{"compound": "cubic boron monoarsenide", "system": "C interstitial, μi = μi(pure element) for every species", "method": "rev-vdW-DF2 with HSE06 band edges", "remark": "a lower state may be missing; not checked against measurements", "midgap formation energy [eV]": 5.48, "defect charge state q (EF at midgap) [e]": 0.00}
{"compound": "Ge(100) 2×1 with both atoms of every dimer bearing one Cl", "system": "etch step (*Ge)2GeCl2 + HCl(g) → (*Ge)GeCl3 + *GeH (HCl breaking the Ge-Ge back bond; once the site has reacted with 1 HCl), lateral cell area of 1.28 nm²", "method": "transition-state theory on HSE06-D3(BJ)//r2SCAN+rVV10 with a ωB97M-V cluster correction", "remark": "r2SCAN+rVV10 missed its lab check on barriers; includes the strain of a crowded layer", "log10 of the pseudo-first-order rate constant in s⁻¹ per free site, from the gas at 1 Torr and 25 °C": -26.0, "log10 of the pseudo-first-order rate constant in s⁻¹ per free site, from the gas at 1 Torr and 250 °C": -13.6, "log10 of the pseudo-first-order rate constant in s⁻¹ per free site, from the gas at 1 Torr and 600 °C": -6.9, "log10 of the rate constant (s⁻¹) from the adsorbed state at 25 °C": -19.9, "log10 of the rate constant (s⁻¹) from the adsorbed state at 250 °C": -6.6}
{"compound": "electron-impact ion-pair formation from gas-phase V(OH)₄ yielding V(OH)₃⁺ and OH⁻", "method": "ωB97M-V//ωB97X-D3(BJ)", "remark": "not checked against measurements", "thermochemical reaction threshold ΔE(0 K) [eV]": 9.78}
{"compound": "amorphous Ga2O3", "system": "Ga atom (bonded to 4 O at 1.86 to 1.88 Å), defect-free, quenched sample 4", "method": "DFT (r2SCAN)", "remark": "such values missed their lab check; a learned potential made the glass", "⁷¹Ga NMR quadrupolar coupling parameter C_Q [MHz]": -19.6, "electric field gradient asymmetry parameter": 0.58}
{"compound": "Dy-doped tetragonal (P42/nmc) HfO₂ with Dy on 12.5% of cation sites and compensating vacancies on 3.12% of O sites", "system": "stress-free, Hf₂₈Dy₄O₆₂ SQS supercell, one configuration", "method": "DFT (r2SCAN)", "remark": "not checked against measurements; the tetragonal cell is distorted, and is tetragonal only on average", "smallest of the three pseudocubic lattice parameters [Å]": 5.120, "middle pseudocubic lattice parameter [Å]": 5.125, "longest pseudocubic lattice parameter [Å]": 5.145}
{"compound": "otherwise pristine InP(001)-2×4 in the mixed-dimer model", "system": "reaction Cl* → Cl(g) (desorption of a radical) at a surface In atom, nothing adsorbed on one neighboring P, simulation cell of 2.77 nm²", "method": "r2SCAN+rVV10", "length of the In-Cl bond before it breaks [Å]": 2.39}
{"compound": "the gas-phase reaction Be(NMe2)2 → BeH(NMe2) + MeN=CH2", "method": "transition-state theory on PBE0-D3(BJ)", "remark": "not checked against measurements; the saddle lies below the separated products", "log10 of the high-pressure-limit rate constant in s⁻¹ at 200 °C": -5.0, "log10 of the high-pressure-limit rate constant in s⁻¹ at 300 °C": -1.7, "log10 of the high-pressure-limit rate constant in s⁻¹ at 400 °C": 0.6}
{"compound": "a single Mo adatom on two layers of pseudomorphic W on Mo(110)", "method": "DFT-PBEsol", "remark": "not checked against measurements; the added element's arrangement is assumed", "surface migration energy by the hopping mechanism, easiest direction [eV]": 0.801}
{"compound": "gaseous GeH2I2", "system": "name: diiodogermane", "method": "CCSD(T)//ωB97X-D3(BJ)", "vertical ionization energy [eV]": 9.44}
{"compound": "2×1-reconstructed Si(100) with both atoms of each dimer terminated by one H apiece", "system": "reaction Si-H* + GeH4 → Si-GeH3* + H2, lateral cell area: 1.18 nm²", "method": "HSE06-D3(BJ)//r2SCAN+rVV10", "remark": "r2SCAN+rVV10 missed its lab check on barriers; a lower path may exist", "activation barrier relative to the adsorbed state [eV]": 2.40, "TS energy relative to separated reactants [eV]": 2.11}
{"compound": "the gas-phase reaction HfCpCl3 + SiH3OH → Hf(OSiH3)CpCl2 + HCl", "system": "second reactant: a molecular model of a lone silanol, in its smallest model; surface modeled: silica", "method": "transition-state theory with Eckart tunneling on ωB97M-V//ωB97X-D3(BJ)", "remark": "not checked against measurements", "common logarithm of the high-pressure limiting rate coefficient in cm³ molecule⁻¹ s⁻¹ at 100 °C": -16.9, "common logarithm of the high-pressure limiting rate coefficient in cm³ molecule⁻¹ s⁻¹ at 200 °C": -16.6, "common logarithm of the high-pressure limiting rate coefficient in cm³ molecule⁻¹ s⁻¹ at 300 °C": -16.4, "common logarithm of the high-pressure limiting rate coefficient in cm³ molecule⁻¹ s⁻¹ at 400 °C": -16.3}
{"compound": "AlFI(ads) → AlI(ads) + F(ads) on Al-terminated Al₃Ta(110)", "method": "rev-vdW-DF2", "aluminum-fluorine distance in the activated complex (bond being broken) [Å]": 2.54, "rigid-slab imaginary frequency at the first-order saddle point, given as a positive number [1/cm]": 111, "net adsorbate charge at the transition state from Bader analysis [e]": -0.80, "zero-point vibrational energy correction to the forward reaction barrier [eV]": -0.02}
{"compound": "second intermediate in the aqueous cleavage of the Si-C bond of Si(OH)3-CH2SiH3 (a cluster model of SiC or SiCO) by acid hydrolysis with H3O⁺", "system": "2 further explicit waters, etchant at 1 mol/L, dissociative path; at this point: with the bond broken and nothing in its place", "method": "ωB97M-V/SMD//B3LYP-D4", "net atomic charge of the silicon centre from intrinsic atomic orbitals [e]": 1.92, "partial charge on the leaving carbon from intrinsic atomic orbital analysis [e]": -0.89}
{"compound": "cobalt disilicide (311) surface", "space_group": "Fm-3m", "system": "outer planes as cut: Si/Si/Co/Si at depths of 0.0/0.8/1.2/1.6 Å", "method": "optB88-vdW//rev-vdW-DF2", "remark": "not checked against measurements", "workfunction [eV]": 4.9, "measured": "CoSi2 (Fm-3m): work function = 4.4 eV"}
{"compound": "gas-phase reaction B(NMe2)(OiPr)2 → B(NMe2)(OiPr) + OiPr", "method": "ωB97M(2)//PBE0-D3(BJ)", "remark": "not checked against measurements", "reaction enthalpy for bond cleavage at 298 K [kJ mol⁻¹]": 538.5}
{"compound": "AlScAg₂", "space_group": "Fm-3m", "method": "TASK", "remark": "not checked against measurements", "ballistic-limit conductance per cross-sectional area, current crossing the (001) plane [×10¹⁵ S/m²]": 0.511, "ballistic-limit conductance per cross-sectional area, current crossing the (110) plane [×10¹⁵ S/m²]": 0.528, "ballistic-limit conductance per cross-sectional area, current crossing the (111) plane [×10¹⁵ S/m²]": 0.564, "direction-averaged specific Sharvin conductance [×10¹⁵ S/m²]": 0.537}